Relaxed structures from a DFT study of these cases:
- an O vacancy with added N near the interface of amorphous HfO2 on amorphous Al2O3
- an O vacancy near the interface of amorphous HfO2 on amorphous Al2O3

They can include metastable forms and reference structures, such as a clean host or a free molecule. Learned potentials proposed many of the starting structures, and made any amorphous part.

A periodic cell (Al52Hf40NO157, charge +1), relaxed in r2SCAN:
250
Lattice="11 0 0 0 11 0 0 0 23.3476" pbc="T T T"
Al 3.318 7.142 0.056
O 0.768 4.478 0.153
Hf 0.088 6.516 0.243
Hf 1.198 9.449 0.338
Hf 4.7 2.243 0.431
O 9.675 3.083 0.521
O 2.437 0.114 0.572
O 3.766 5.428 0.559
O 7.132 7.243 0.622
Hf 8.176 1.833 0.806
Hf 4.508 9.974 1.023
Hf 8.11 8.918 1.088
O 1.78 7.587 1.224
O 10.094 8.192 1.161
O 4.432 7.787 1.378
O 8.593 10.959 1.45
O 0.946 1.872 1.648
O 7.542 4.958 1.562
Hf 5.455 5.751 1.736
O 6.327 9.777 1.779
O 5.096 3.704 1.92
O 4.418 1.077 2.013
O 10.258 5.633 2.047
Hf 0.069 3.7 2.12
O 0.898 9.832 2.361
O 7.063 1.739 2.596
Hf 2.265 0.624 2.735
O 3.481 9.861 2.801
O 1.72 4.291 2.924
Hf 3.035 7.903 3.144
Hf 10.793 8.186 3.123
O 8.47 9.016 3.154
Hf 8.492 5.256 3.332
Hf 7.362 10.862 3.319
O 4.103 6.227 3.429
O 6.67 6.483 3.394
O 9.551 3.461 3.546
Hf 5.228 2.519 3.612
O 1.341 7.024 3.651
O 3.377 1.736 4.08
O 9.51 6.95 4.182
O 7.036 3.952 4.252
O 8.916 0.515 4.439
O 1.112 0.862 4.369
O 4.432 4.093 4.513
Hf 2.527 5.066 4.508
Hf 7.514 7.945 4.689
O 6.338 9.714 4.677
O 10.83 9.06 4.941
Hf 8.355 2.462 5.008
O 6.409 1.511 5.101
Hf 5.736 5.552 5.204
O 3.185 8.183 5.247
Hf 10.668 0.038 5.449
O 7.825 5.974 5.541
O 1.732 3.539 5.586
O 5.784 7.521 5.763
Hf 2.471 1.585 5.969
O 1.298 6.087 5.962
Hf 4.702 9.257 6.042
O 4.032 0.139 6.093
O 10.148 1.974 6.192
Hf 10.471 7.239 6.173
O 10.096 5.163 6.276
O 8.567 8.53 6.258
O 3.833 5.599 6.352
O 4.161 2.607 6.631
O 1.321 0.02 6.751
O 8.133 3.253 6.823
Hf 5.584 1.167 7.127
Hf 0.705 4.258 7.197
O 6.264 5.063 7.154
Hf 2.646 7.085 7.206
O 9.878 10.525 7.336
Hf 8.328 5.157 7.39
O 0.892 8.222 7.369
O 7.682 0.81 7.485
Hf 7.97 9.825 7.633
O 5.931 10.027 7.582
Hf 4.625 4.155 7.807
O 1.607 2.47 7.879
O 3.729 8.675 7.89
O 9.536 6.931 7.996
Hf 9.292 1.896 8.111
O 5.979 2.711 8.431
O 1.83 5.515 8.38
Hf 0.641 10.034 8.373
O 10.053 3.893 8.538
O 4.237 0.89 8.832
O 4.405 5.916 9.065
O 10.632 0.768 9.381
O 3.724 3.372 9.433
O 2.149 10.693 9.448
O 7.832 5.691 9.496
O 8.492 9.361 9.463
Hf 4.314 9.898 9.556
Hf 2.329 1.794 9.683
O 8.248 2.485 9.788
Hf 9.594 7.487 9.938
O 0.239 8.656 10.029
O 5.863 8.39 10.097
Hf 2.81 5.152 10.217
Hf 5.452 2.147 10.345
Hf 6.01 6.367 10.251
O 5.914 0.039 10.459
O 1.525 3.653 10.54
Hf 9.163 4.085 10.53
O 5.654 4.213 10.848
O 2.225 7.006 10.854
O 10.296 5.942 11.018
Hf 7.254 9.704 11.134
O 3.445 9.426 11.231
O 3.728 1.692 11.282
Hf 10.277 0.729 11.366
O 8.34 7.861 11.468
O 1.289 1.346 11.595
O 10.253 2.787 11.632
Hf 1.586 8.873 11.69
O 8.279 0.396 11.777
N 3.187 6.303 11.845
Al 0.935 3.217 12.125
O 8.2 4.355 12.218
O 6.352 6.248 12.193
O 10.94 10.05 12.248
Al 6.447 4.335 12.401
O 6.36 2.37 12.603
Al 2.768 1.206 12.715
Al 10.721 6.201 12.771
Al 7.533 7.301 13.03
O 6.916 9.102 13.038
O 0.573 4.695 13.107
O 0.996 7.443 13.069
Al 8.13 1.476 13.275
O 2.181 2.849 13.399
O 2.078 10.484 13.355
O 4.26 0.63 13.602
O 9.941 0.928 13.594
O 9.077 6.327 13.608
Al 2.738 6.657 13.657
Al 0.337 10.739 13.992
Al 5.58 1.651 14.072
O 6.609 4.527 14.147
Al 8.394 4.611 14.124
O 3.494 8.254 14.076
O 8.704 2.868 14.284
Al 3.603 10.06 14.313
O 6.997 0.581 14.396
O 4.368 5.864 14.421
Al 1.503 4.08 14.685
Al 6.836 9.812 14.66
O 6.763 7.288 14.776
Al 10.243 2.164 14.988
Al 4.912 7.545 14.995
O 0.835 1.202 15.064
O 1.966 5.815 15.092
Al 5.285 4.608 15.245
O 5.205 9.534 15.307
O 10.749 9.681 15.263
O 5.141 2.758 15.44
O 10.84 3.841 15.426
O 8.177 9.231 15.657
O 3.15 10.894 15.821
O 8.457 5.222 15.887
Al 8.19 7.353 15.937
O 2.415 3.231 16.02
Al 2.228 1.387 16.094
O 9.555 1.213 16.304
O 9.965 7.117 16.253
Al 9.302 10.414 16.418
Al 10.259 5.225 16.504
Al 0.059 8.474 16.523
O 4.31 7.306 16.66
Al 2.299 6.274 16.819
O 5.819 4.905 16.944
Al 4.361 10.321 17.048
Al 5.496 2.365 17.203
O 1.637 7.946 17.155
O 7.231 2.867 17.377
Al 7.606 4.684 17.368
O 0.747 5.544 17.4
O 5.372 0.69 17.504
O 7.347 7.164 17.518
Al 8.48 1.658 17.592
O 10.346 9.692 17.675
O 8.015 10.975 17.672
O 2.543 1.58 17.796
Al 2.551 3.419 17.81
Al 5.596 7.593 17.82
O 3.202 5.192 17.942
O 9.628 4.407 18.009
O 5.495 9.301 18.047
O 2.956 10.082 18.221
O 4.42 3.17 18.468
Al 4.904 4.978 18.518
Al 2.124 8.662 18.705
Al 6.806 10.283 18.707
O 1.192 3.546 18.98
Al 0.176 5.037 19.057
O 7.615 5.135 19.105
O 9.122 2.067 19.152
O 5.322 6.586 19.218
Al 2.698 0.51 19.28
Al 7.997 6.997 19.298
Al 10.703 10.377 19.26
O 0.862 0.641 19.55
O 7.605 8.873 19.524
Al 8.83 3.855 19.613
O 9.709 6.929 19.561
O 0.7 8.998 19.711
O 1.108 6.25 20.014
O 3.064 7.908 19.966
O 6.707 0.433 20.141
Al 1.005 2.3 20.213
O 2.752 1.975 20.347
O 5.367 4.437 20.327
Al 3.981 3.195 20.417
O 9.46 10.788 20.409
Al 8.271 1.285 20.549
Al 0.012 7.57 20.482
O 10.285 4.223 20.573
O 3.785 10.63 20.568
Al 2.691 6.302 20.804
O 7.854 3.062 20.903
Al 5.727 6.101 21.021
O 2.991 4.523 21.148
O 7.279 6.975 21.058
Al 7.257 8.727 21.234
Al 3.989 8.877 21.166
Al 5.291 0.29 21.283
O 5.071 2.234 21.457
O 5.668 9.361 21.575
Al 6.387 3.495 21.672
O 4.324 6.961 21.755
O 0.476 2.389 21.92
Al 9.564 10.634 22.149
O 0.124 8.091 22.201
O 8.502 1.017 22.323
Al 10.393 3.849 22.352
O 8.428 9.297 22.444
O 6.367 5.104 22.486
O 1.956 6.33 22.467
O 9.481 5.545 22.727
O 3.132 8.947 22.818
Al 2.522 4.533 22.921
O 0.115 10.941 22.889
O 5.173 0.355 23.061
O 2.828 2.764 23.25
Al 1.35 1.503 23.268
O 6.629 2.706 23.306
Al 7.816 5.745 23.301

A periodic cell (Al52Hf40NO157, charge +2, net moment 1 μB), relaxed in r2SCAN:
250
Lattice="11 0 0 0 11 0 0 0 23.3476" pbc="T T T"
O 0.784 4.496 0.141
Al 3.348 7.152 0.08
Hf 0.093 6.539 0.213
Hf 1.214 9.491 0.331
Hf 4.72 2.249 0.439
O 9.698 3.095 0.527
O 2.467 0.141 0.55
O 3.788 5.443 0.583
O 7.103 7.256 0.598
Hf 8.202 1.837 0.794
Hf 4.532 9.988 1.033
O 10.072 8.176 1.138
Hf 8.115 8.92 1.101
O 1.686 7.628 1.293
O 4.434 7.795 1.407
O 8.603 10.957 1.419
O 7.588 4.983 1.534
O 0.981 1.887 1.637
Hf 5.511 5.753 1.742
O 6.335 9.786 1.8
O 5.143 3.703 1.93
O 4.456 1.071 2.012
O 10.34 5.664 2.044
Hf 0.128 3.712 2.102
O 0.873 9.905 2.324
O 7.126 1.75 2.591
Hf 2.321 0.65 2.717
O 3.472 9.867 2.795
O 1.784 4.262 2.947
Hf 10.937 8.134 3.02
O 8.504 9.032 3.141
Hf 3.147 7.902 3.215
Hf 8.563 5.272 3.297
Hf 7.409 10.864 3.328
O 4.206 6.21 3.447
O 6.752 6.499 3.387
O 9.61 3.467 3.495
Hf 5.327 2.512 3.626
O 1.468 6.997 3.719
O 3.483 1.713 4.101
O 9.612 6.979 4.128
O 7.118 3.944 4.236
O 9.016 0.475 4.392
O 1.218 0.886 4.365
O 4.527 4.076 4.537
Hf 2.651 5.027 4.492
Hf 7.638 7.948 4.69
O 6.404 9.681 4.666
Hf 8.452 2.431 4.947
O 10.988 9.03 4.864
O 6.535 1.464 5.076
Hf 5.856 5.534 5.213
O 3.354 8.175 5.273
Hf 10.79 10.996 5.37
O 7.97 5.96 5.475
O 1.913 3.537 5.637
O 5.956 7.499 5.832
Hf 2.621 1.555 5.979
O 10.273 1.935 6.047
O 1.482 6.055 6.001
Hf 10.686 7.221 6.055
Hf 4.877 9.257 6.079
O 4.188 0.134 6.151
O 10.291 5.123 6.165
O 8.733 8.572 6.23
O 4.039 5.613 6.401
O 4.324 2.585 6.697
O 1.453 10.975 6.701
O 8.289 3.183 6.8
O 6.423 4.916 7.09
Hf 5.725 1.164 7.247
Hf 0.9 4.298 7.225
Hf 8.523 5.122 7.246
Hf 2.814 7.074 7.201
O 1.084 8.223 7.3
O 10.028 10.613 7.363
O 7.833 0.817 7.544
Hf 8.122 9.829 7.627
O 6.126 10.004 7.567
O 1.57 2.434 7.834
Hf 4.748 4.155 7.856
O 9.845 6.94 7.889
O 3.884 8.627 7.946
Hf 9.566 1.815 7.968
Hf 0.796 9.98 8.318
O 2.24 5.411 8.395
O 10.12 3.934 8.474
O 6.083 2.721 8.69
O 4.452 0.756 8.836
O 8.093 5.854 9.206
O 3.67 3.159 9.34
O 10.992 0.84 9.366
O 4.809 5.69 9.359
O 2.262 10.649 9.42
O 8.588 9.323 9.483
Hf 2.086 1.745 9.704
Hf 4.312 9.834 9.656
Hf 9.627 7.423 9.819
O 8.802 2.139 9.856
O 0.311 8.564 9.971
O 5.91 8.412 10.057
Hf 6.425 6.474 10.266
Hf 9.147 4.074 10.368
Hf 3.133 4.905 10.399
Hf 5.229 2.031 10.455
O 1.527 3.695 10.562
O 5.801 10.941 10.726
O 10.238 5.889 10.999
O 2.269 6.769 11.035
Hf 7.281 9.679 11.133
Hf 10.101 0.984 11.244
O 3.483 1.387 11.207
O 7.379 4.395 11.155
O 3.318 9.207 11.228
O 8.118 7.616 11.312
O 4.66 3.896 11.481
O 1.083 1.479 11.687
Hf 1.421 8.916 11.706
O 8.195 0.389 11.783
O 10.128 3.05 11.786
N 2.898 6.145 12.063
O 10.81 10.168 12.093
Al 0.883 3.322 12.155
O 6.062 6.274 12.2
Al 6.1 4.323 12.361
O 6.324 2.329 12.625
Al 10.623 6.166 12.738
Al 2.61 1.244 12.752
Al 7.367 7.207 13.03
O 7.003 9.043 13.039
O 0.808 7.492 13.058
Al 7.988 1.479 13.248
O 0.601 4.787 13.155
O 1.955 10.499 13.303
O 2.136 2.911 13.417
O 8.905 6.102 13.446
O 9.815 0.999 13.54
O 4.115 0.694 13.647
Al 2.58 6.708 13.826
Al 0.183 10.798 13.879
Al 5.481 1.662 14.096
O 6.549 4.586 14.055
O 3.348 8.28 14.134
O 8.601 2.948 14.16
Al 8.277 4.639 14.327
Al 3.476 10.089 14.309
O 6.903 0.58 14.4
O 4.269 5.926 14.512
Al 6.78 9.814 14.635
Al 1.431 4.097 14.72
O 6.701 7.277 14.805
Al 10.143 2.211 14.924
O 0.738 1.243 15.005
Al 4.819 7.607 15.052
Al 5.251 4.677 15.245
O 1.839 5.839 15.19
O 5.13 9.54 15.234
O 10.639 9.733 15.186
O 5.1 2.851 15.407
O 10.715 3.895 15.408
O 8.082 9.267 15.694
O 3.011 10.856 15.831
O 2.303 3.232 16.047
O 8.358 5.278 15.965
Al 8.097 7.435 16.004
Al 2.112 1.377 16.099
O 9.423 1.277 16.237
O 9.891 7.161 16.184
Al 9.232 10.471 16.388
Al 10.181 5.26 16.542
Al 10.998 8.534 16.463
O 4.276 7.407 16.728
Al 2.168 6.291 16.898
O 5.769 4.942 16.96
Al 4.304 10.348 17.04
O 1.563 7.988 17.14
Al 5.424 2.432 17.172
O 5.264 0.762 17.337
O 7.164 2.902 17.4
Al 7.543 4.708 17.451
O 0.625 5.604 17.47
Al 8.415 1.692 17.596
O 7.304 7.192 17.579
O 10.317 9.762 17.619
O 7.982 0.001 17.689
O 2.451 1.574 17.798
Al 2.487 3.41 17.833
Al 5.559 7.655 17.883
O 9.525 4.406 18.009
O 3.121 5.22 17.953
O 5.506 9.378 18.051
O 2.945 10.093 18.243
O 4.343 3.201 18.451
Al 4.821 5.015 18.523
Al 2.088 8.683 18.698
Al 6.859 10.244 18.764
O 1.121 3.575 18.987
O 9.104 2.065 19.143
Al 0.098 5.077 19.123
O 7.573 5.156 19.175
O 5.271 6.609 19.246
Al 10.665 10.401 19.235
Al 2.66 0.521 19.295
Al 7.989 6.984 19.349
O 0.829 0.645 19.575
Al 8.788 3.842 19.63
O 9.712 6.874 19.557
O 7.624 8.846 19.57
O 0.639 9.002 19.662
O 3.016 7.934 19.981
O 6.685 0.433 20.134
O 1.084 6.254 20.069
Al 0.968 2.316 20.212
O 2.72 2.003 20.33
O 5.33 4.442 20.315
Al 3.949 3.214 20.432
O 9.425 10.776 20.394
Al 8.256 1.279 20.545
Al 10.992 7.59 20.481
O 10.234 4.219 20.587
O 3.746 10.649 20.594
Al 2.674 6.329 20.836
O 7.804 3.039 20.879
Al 5.705 6.096 21.029
O 7.269 6.967 21.099
O 2.972 4.549 21.165
Al 3.962 8.891 21.178
Al 5.269 0.299 21.282
Al 7.24 8.718 21.283
O 5.043 2.24 21.458
O 5.648 9.368 21.554
Al 6.362 3.489 21.67
O 4.315 6.977 21.76
O 0.482 2.414 21.923
Al 9.57 10.635 22.141
O 0.124 8.125 22.183
O 8.526 1.031 22.307
Al 10.398 3.86 22.365
O 6.347 5.094 22.483
O 1.974 6.371 22.511
O 8.426 9.306 22.45
O 9.484 5.558 22.718
O 3.139 8.944 22.849
Al 2.542 4.551 22.944
O 0.131 10.962 22.859
O 5.197 0.359 23.059
Al 1.37 1.523 23.254
O 6.642 2.699 23.296
O 2.85 2.784 23.255
Al 7.809 5.772 23.259

A periodic cell (Al52Hf40NO157, charge +1), relaxed in r2SCAN:
250
Lattice="11 0 0 0 11 0 0 0 23.3476" pbc="T T T"
O 0.786 4.499 0.143
Al 3.334 7.158 0.079
Hf 0.093 6.542 0.223
Hf 1.215 9.489 0.333
Hf 4.726 2.258 0.439
O 2.465 0.143 0.549
O 9.698 3.097 0.524
O 3.784 5.449 0.575
O 7.11 7.259 0.605
Hf 8.203 1.836 0.791
Hf 4.53 9.99 1.029
O 10.077 8.191 1.138
Hf 8.11 8.931 1.102
O 1.717 7.623 1.267
O 4.436 7.806 1.397
O 8.609 10.96 1.42
O 7.574 4.984 1.545
O 0.984 1.897 1.637
Hf 5.493 5.766 1.754
O 6.335 9.796 1.801
O 5.136 3.713 1.925
O 4.446 1.082 2.008
O 10.318 5.661 2.04
Hf 0.117 3.719 2.109
O 0.881 9.9 2.328
O 7.102 1.748 2.565
Hf 2.323 0.66 2.72
O 3.474 9.878 2.788
O 1.766 4.289 2.949
Hf 10.886 8.174 3.047
O 8.499 9.035 3.146
Hf 3.112 7.918 3.208
Hf 8.545 5.272 3.31
Hf 7.396 10.877 3.343
O 4.165 6.223 3.428
O 6.729 6.498 3.397
O 9.598 3.469 3.499
Hf 5.319 2.521 3.625
O 1.418 7.04 3.711
O 3.476 1.727 4.1
O 9.584 6.977 4.136
O 7.106 3.944 4.241
O 9.011 0.491 4.385
O 1.212 0.892 4.362
O 4.515 4.092 4.528
Hf 2.639 5.039 4.503
Hf 7.614 7.951 4.698
O 6.396 9.688 4.676
O 10.936 9.053 4.881
O 6.53 1.456 5.045
Hf 8.44 2.44 4.962
Hf 5.837 5.536 5.242
O 3.33 8.194 5.255
Hf 10.781 0.021 5.387
O 7.944 5.963 5.489
O 1.893 3.542 5.625
O 5.927 7.507 5.832
Hf 2.609 1.567 5.988
O 1.46 6.063 5.991
O 4.172 0.145 6.147
O 10.264 1.955 6.056
Hf 10.661 7.22 6.068
Hf 4.842 9.261 6.09
O 10.264 5.123 6.167
O 8.701 8.56 6.247
O 4.01 5.621 6.401
O 4.314 2.602 6.693
O 1.436 10.988 6.702
O 8.263 3.189 6.806
O 6.396 4.921 7.104
Hf 0.876 4.293 7.224
Hf 2.779 7.071 7.229
Hf 5.693 1.177 7.271
Hf 8.496 5.129 7.268
O 1.059 8.23 7.29
O 10 10.621 7.363
O 7.804 0.824 7.522
Hf 8.092 9.836 7.629
O 6.093 10.014 7.582
O 1.587 2.444 7.827
Hf 4.711 4.166 7.892
O 9.822 6.92 7.894
O 3.861 8.634 7.939
Hf 9.536 1.811 7.982
Hf 0.778 9.992 8.334
O 2.193 5.415 8.381
O 10.095 3.929 8.477
O 6.066 2.737 8.692
O 4.409 0.79 8.835
O 8.039 5.877 9.215
O 4.777 5.725 9.342
O 10.99 0.843 9.35
O 3.668 3.192 9.375
O 2.253 10.642 9.421
O 8.559 9.331 9.478
Hf 2.112 1.774 9.711
Hf 4.305 9.861 9.664
Hf 9.599 7.415 9.829
O 8.785 2.113 9.852
O 0.265 8.579 9.931
O 5.893 8.424 10.068
Hf 6.372 6.491 10.283
Hf 9.142 4.045 10.388
Hf 5.221 2.088 10.484
Hf 3.073 5.028 10.452
O 1.522 3.687 10.57
O 5.815 10.969 10.691
O 2.101 6.836 10.913
O 10.199 5.874 11.001
Hf 7.269 9.688 11.137
Hf 10.128 0.927 11.245
O 3.496 1.385 11.216
O 7.377 4.344 11.161
O 8.118 7.638 11.323
O 3.358 9.266 11.261
O 4.658 3.926 11.506
Hf 1.472 8.8 11.646
O 1.096 1.454 11.681
O 8.207 0.376 11.791
O 10.129 3.002 11.776
N 3.033 6.297 11.997
O 10.841 10.125 12.074
Al 0.885 3.296 12.154
O 6.122 6.257 12.229
Al 6.103 4.341 12.378
O 6.328 2.314 12.629
Al 10.645 6.153 12.731
Al 2.614 1.209 12.754
Al 7.4 7.214 13.038
O 6.999 9.046 13.05
O 0.803 7.477 13.091
Al 8.007 1.468 13.247
O 0.564 4.743 13.16
O 1.969 10.484 13.321
O 2.133 2.881 13.421
O 9.835 0.965 13.541
O 8.921 6.099 13.456
O 4.135 0.668 13.642
Al 2.608 6.687 13.735
Al 0.205 10.752 13.857
Al 5.493 1.643 14.092
O 6.575 4.55 14.075
O 8.635 2.933 14.153
O 3.352 8.264 14.178
Al 8.304 4.625 14.325
Al 3.478 10.068 14.31
O 6.92 0.573 14.412
O 4.309 5.898 14.504
Al 6.786 9.806 14.647
Al 1.447 4.094 14.704
O 6.72 7.273 14.814
Al 10.174 2.188 14.917
O 0.751 1.215 15.014
Al 4.82 7.578 15.048
Al 5.267 4.647 15.248
O 1.881 5.828 15.152
O 10.644 9.716 15.186
O 5.145 9.529 15.266
O 5.117 2.815 15.428
O 10.739 3.872 15.425
O 8.093 9.263 15.705
O 3.047 10.868 15.833
O 2.323 3.226 16.037
O 8.384 5.253 15.971
Al 8.111 7.432 16.006
Al 2.129 1.375 16.089
O 9.442 1.27 16.237
O 9.9 7.15 16.196
Al 9.255 10.464 16.383
Al 10.209 5.249 16.538
Al 0.014 8.519 16.454
O 4.268 7.366 16.728
Al 2.219 6.292 16.855
O 5.784 4.928 16.964
Al 4.322 10.337 17.033
O 1.579 7.98 17.132
Al 5.448 2.406 17.19
O 5.304 0.733 17.407
O 7.186 2.894 17.412
O 0.667 5.596 17.448
Al 7.553 4.707 17.451
Al 8.443 1.687 17.597
O 7.308 7.179 17.576
O 10.337 9.752 17.617
O 8.005 0 17.694
O 2.473 1.572 17.793
Al 2.502 3.409 17.819
O 3.139 5.205 17.943
Al 5.56 7.633 17.873
O 9.568 4.416 18.026
O 5.503 9.351 18.047
O 2.953 10.086 18.236
O 4.361 3.188 18.458
Al 4.833 5.001 18.52
Al 2.097 8.675 18.688
Al 6.839 10.262 18.74
O 1.143 3.565 18.984
O 9.128 2.068 19.145
Al 0.129 5.066 19.101
O 7.593 5.155 19.172
O 5.276 6.597 19.242
Al 10.677 10.394 19.231
Al 2.673 0.517 19.285
Al 7.991 6.997 19.344
O 0.84 0.643 19.566
Al 8.811 3.849 19.632
O 9.709 6.906 19.563
O 7.614 8.863 19.555
O 0.657 9.002 19.666
O 3.028 7.931 19.972
O 6.693 0.435 20.135
O 1.092 6.257 20.052
Al 0.98 2.309 20.211
O 2.73 1.993 20.334
O 5.34 4.439 20.315
Al 3.957 3.208 20.427
O 9.44 10.775 20.394
Al 8.267 1.278 20.54
Al 0.001 7.591 20.48
O 10.256 4.227 20.589
O 3.759 10.647 20.584
Al 2.681 6.327 20.826
O 7.819 3.041 20.875
Al 5.711 6.098 21.027
O 7.265 6.981 21.086
O 2.978 4.546 21.157
Al 3.969 8.89 21.172
Al 5.277 0.301 21.283
Al 7.243 8.731 21.268
O 5.053 2.24 21.454
O 5.652 9.372 21.563
Al 6.374 3.492 21.663
O 4.317 6.977 21.757
O 0.488 2.413 21.922
Al 9.573 10.633 22.141
O 0.127 8.124 22.185
O 8.528 1.03 22.303
Al 10.404 3.864 22.366
O 8.424 9.309 22.448
O 6.363 5.098 22.473
O 1.97 6.365 22.495
O 9.484 5.562 22.723
O 3.138 8.951 22.836
Al 2.542 4.554 22.936
O 0.131 10.962 22.863
O 5.199 0.365 23.059
Al 1.375 1.526 23.257
O 6.648 2.706 23.289
O 2.855 2.788 23.251
Al 7.811 5.769 23.276
